formula, symmetry, case, method, remark, result
w-AlN, -, "Cl-for-N substitution (Cl_N), total magnetic moment 0 μB for q = +2 and 1 μB for q = +1", HSE06, from an extrapolated curve; such values missed their lab check, Franck–Condon relaxation energy in charge state +1 after a vertical transition from charge state +2 1.09 eV; dimensionless Huang–Rhys coupling constant S for the defect relaxing in charge state +1 from its charge +2 geometry 18
polar orthorhombic HfO2, Pca21, "Al-for-Hf substitution (Al_Hf), total magnetic moment 1 μB for q = 0 and 0 μB for q = -1", r²SCAN, the same atoms are lower as another defect; from an extrapolated curve; such values missed their lab check, Franck–Condon relaxation energy in charge state 0 after a vertical transition from charge state -1 0.93 eV; dimensionless Huang–Rhys coupling constant S for the defect relaxing in charge state 0 from its charge -1 geometry 28
β-Ga2O3, -, "Sb-for-Ga substitution (Sb_Ga), Ga site in a shell of 6 O, mean radius 2.00 Å, charge states +2 and +1 with net moments of 0 μB and 1 μB respectively", r²SCAN, one charge is never the lowest (negative U); from an extrapolated curve; such values missed their lab check, Franck–Condon relaxation energy in charge state +1 after a vertical transition from charge state +2 0.89 eV; dimensionless Huang–Rhys coupling constant S for the defect relaxing in charge state +1 from its charge +2 geometry 20
3C-SiC, F-43m, "Fe-for-Si substitution (Fe_Si), total magnetic moment 2 μB for q = +2 and 1 μB for q = +1", r²SCAN, the spin is unsure; one charge would lose its carrier to a band; such values missed their lab check, Franck–Condon relaxation energy in charge state +2 after a vertical transition from charge state +1 0.16 eV; dimensionless Huang–Rhys coupling constant S for the defect relaxing in charge state +2 from its charge +1 geometry 1.9; effective phonon frequency ħΩ for charge state +2 in the +2/+1 configuration coordinate diagram 62 meV; Franck–Condon relaxation energy in charge state +1 after a vertical transition from charge state +2 0.16 eV; dimensionless Huang–Rhys coupling constant S for the defect relaxing in charge state +1 from its charge +2 geometry 1.9; effective phonon frequency ħΩ for charge state +1 in the +2/+1 configuration coordinate diagram 65 meV
rutile TiO2, -, "Ir-for-Ti substitution (Ir_Ti), total magnetic moment 3 μB for q = +2 and 2 μB for q = +1", HSE06, depends on the cell's size; such values missed their lab check, Franck–Condon relaxation energy in charge state +2 after a vertical transition from charge state +1 0.82 eV; dimensionless Huang–Rhys coupling constant S for the defect relaxing in charge state +2 from its charge +1 geometry 16; effective phonon frequency ħΩ for charge state +2 in the +2/+1 configuration coordinate diagram 42 meV; Franck–Condon relaxation energy in charge state +1 after a vertical transition from charge state +2 0.87 eV; dimensionless Huang–Rhys coupling constant S for the defect relaxing in charge state +1 from its charge +2 geometry 17; effective phonon frequency ħΩ for charge state +1 in the +2/+1 configuration coordinate diagram 41 meV
wurtzite GaN, P63mc, "vacancy of Ga next to interstitial F, net spin 2 μB at charge 0 and 1 μB at charge -1", HISS, the same atoms are lower as another defect; the spin is unsure; such values missed their lab check, Franck–Condon relaxation energy in charge state 0 after a vertical transition from charge state -1 0.73 eV; dimensionless Huang–Rhys coupling constant S for the defect relaxing in charge state 0 from its charge -1 geometry 18; effective phonon frequency ħΩ for charge state 0 in the 0/-1 configuration coordinate diagram 35 meV; Franck–Condon relaxation energy in charge state -1 after a vertical transition from charge state 0 0.75 eV; dimensionless Huang–Rhys coupling constant S for the defect relaxing in charge state -1 from its charge 0 geometry 18; effective phonon frequency ħΩ for charge state -1 in the 0/-1 configuration coordinate diagram 38 meV
alpha-Al2O3, -, "Al self-interstitial (Al_i), total magnetic moment 1 μB for q = +2 and 0 μB for q = +1", HSE06, one charge is never the lowest (negative U); such values missed their lab check, Franck–Condon relaxation energy in charge state +2 after a vertical transition from charge state +1 1.90 eV; dimensionless Huang–Rhys coupling constant S for the defect relaxing in charge state +2 from its charge +1 geometry 28; effective phonon frequency ħΩ for charge state +2 in the +2/+1 configuration coordinate diagram 62 meV; Franck–Condon relaxation energy in charge state +1 after a vertical transition from charge state +2 1.72 eV; dimensionless Huang–Rhys coupling constant S for the defect relaxing in charge state +1 from its charge +2 geometry 25; effective phonon frequency ħΩ for charge state +1 in the +2/+1 configuration coordinate diagram 62 meV
bixbyite In2O3, Ia-3, "F on O's site next to a vacancy of In, on the In site with 6 O neighbours at a mean 2.19 Å, net spin 1 μB at charge +1 and 0 μB at charge 0", DD-r2SCAN, one charge is never the lowest (negative U); such values missed their lab check, Franck–Condon relaxation energy in charge state +1 after a vertical transition from charge state 0 1.50 eV; dimensionless Huang–Rhys coupling constant S for the defect relaxing in charge state +1 from its charge 0 geometry 43; effective phonon frequency ħΩ for charge state +1 in the +1/0 configuration coordinate diagram 32 meV; Franck–Condon relaxation energy in charge state 0 after a vertical transition from charge state +1 1.54 eV; dimensionless Huang–Rhys coupling constant S for the defect relaxing in charge state 0 from its charge +1 geometry 46; effective phonon frequency ħΩ for charge state 0 in the +1/0 configuration coordinate diagram 31 meV
ZB GaAs, -, "Si–vacancy complex (Si_As–v_As), total magnetic moment 1 μB for q = +1 and 0 μB for q = 0", DD-r2SCAN, one charge is never the lowest (negative U); from an extrapolated curve; such values missed their lab check, Franck–Condon relaxation energy in charge state +1 after a vertical transition from charge state 0 0.72 eV
monoclinic ZrO2, -, "Pb-for-Zr substitution (Pb_Zr), total magnetic moment 0 μB for q = 0 and 1 μB for q = -1", r²SCAN, one charge is never the lowest (negative U); such values missed their lab check, Franck–Condon relaxation energy in charge state 0 after a vertical transition from charge state -1 1.01 eV; dimensionless Huang–Rhys coupling constant S for the defect relaxing in charge state 0 from its charge -1 geometry 18; effective phonon frequency ħΩ for charge state 0 in the 0/-1 configuration coordinate diagram 51 meV; Franck–Condon relaxation energy in charge state -1 after a vertical transition from charge state 0 1.01 eV; dimensionless Huang–Rhys coupling constant S for the defect relaxing in charge state -1 from its charge 0 geometry 19; effective phonon frequency ħΩ for charge state -1 in the 0/-1 configuration coordinate diagram 47 meV
cubic Y2O3, Ia-3, "Cu-for-Y substitution (Cu_Y), on Y bonded to 6 O at 2.28 Å on average, magnetization 2 μB per cell at charge 0 and 1 μB per cell at charge -1, not the lowest-energy form at charge -1", HISS, such values missed their lab check, Franck–Condon relaxation energy in charge state 0 after a vertical transition from charge state -1 1.18 eV; dimensionless Huang–Rhys coupling constant S for the defect relaxing in charge state 0 from its charge -1 geometry 30; effective phonon frequency ħΩ for charge state 0 in the 0/-1 configuration coordinate diagram 34 meV; Franck–Condon relaxation energy in charge state -1 after a vertical transition from charge state 0 1.34 eV; dimensionless Huang–Rhys coupling constant S for the defect relaxing in charge state -1 from its charge 0 geometry 41; effective phonon frequency ħΩ for charge state -1 in the 0/-1 configuration coordinate diagram 28 meV
cubic BN, F-43m, "H interstitial (H_i), total magnetic moment 0 μB for q = +1 and 1 μB for q = 0", HSE06, such values missed their lab check, Franck–Condon relaxation energy in charge state +1 after a vertical transition from charge state 0 0.76 eV; dimensionless Huang–Rhys coupling constant S for the defect relaxing in charge state +1 from its charge 0 geometry 7.6; effective phonon frequency ħΩ for charge state +1 in the +1/0 configuration coordinate diagram 92 meV; Franck–Condon relaxation energy in charge state 0 after a vertical transition from charge state +1 0.98 eV; dimensionless Huang–Rhys coupling constant S for the defect relaxing in charge state 0 from its charge +1 geometry 8.4; effective phonon frequency ħΩ for charge state 0 in the +1/0 configuration coordinate diagram 111 meV
zinc-blende ZnS, -, "Zn vacancy defect (v_Zn), total magnetic moment 0 μB for q = 0 and 1 μB for q = -1", HSE06, one charge is never the lowest (negative U); such values missed their lab check, Franck–Condon relaxation energy in charge state -1 after a vertical transition from charge state 0 2.41 eV
beta-Si3N4, P63/m, "P on Si's site next to a vacancy of N, on the N site with 3 Si neighbours at a mean 1.74 Å, net spin 1 μB at charge -1 and 0 μB at charge -2", HISS, one charge is never the lowest (negative U); such values missed their lab check, Franck–Condon relaxation energy in charge state -1 after a vertical transition from charge state -2 1.50 eV; dimensionless Huang–Rhys coupling constant S for the defect relaxing in charge state -1 from its charge -2 geometry 25; effective phonon frequency ħΩ for charge state -1 in the -1/-2 configuration coordinate diagram 56 meV; Franck–Condon relaxation energy in charge state -2 after a vertical transition from charge state -1 1.51 eV; dimensionless Huang–Rhys coupling constant S for the defect relaxing in charge state -2 from its charge -1 geometry 29; effective phonon frequency ħΩ for charge state -2 in the -1/-2 configuration coordinate diagram 47 meV
cubic MgO, Fm-3m, "Pd-for-Mg substitution (Pd_Mg), total magnetic moment 0 μB for q = +2 and 1 μB for q = +1", DD-r2SCAN, such values missed their lab check, Franck–Condon relaxation energy in charge state +2 after a vertical transition from charge state +1 1.53 eV; dimensionless Huang–Rhys coupling constant S for the defect relaxing in charge state +2 from its charge +1 geometry 21; effective phonon frequency ħΩ for charge state +2 in the +2/+1 configuration coordinate diagram 69 meV; Franck–Condon relaxation energy in charge state +1 after a vertical transition from charge state +2 1.67 eV; dimensionless Huang–Rhys coupling constant S for the defect relaxing in charge state +1 from its charge +2 geometry 23; effective phonon frequency ħΩ for charge state +1 in the +2/+1 configuration coordinate diagram 67 meV
rutile GeO2, P42/mnm, "Ni on Ge's site, net spin 1 μB at charge -1 and 2 μB at charge -2", r²SCAN, such values missed their lab check, Franck–Condon relaxation energy in charge state -1 after a vertical transition from charge state -2 0.89 eV; dimensionless Huang–Rhys coupling constant S for the defect relaxing in charge state -1 from its charge -2 geometry 12; effective phonon frequency ħΩ for charge state -1 in the -1/-2 configuration coordinate diagram 65 meV; Franck–Condon relaxation energy in charge state -2 after a vertical transition from charge state -1 0.94 eV; dimensionless Huang–Rhys coupling constant S for the defect relaxing in charge state -2 from its charge -1 geometry 13; effective phonon frequency ħΩ for charge state -2 in the -1/-2 configuration coordinate diagram 65 meV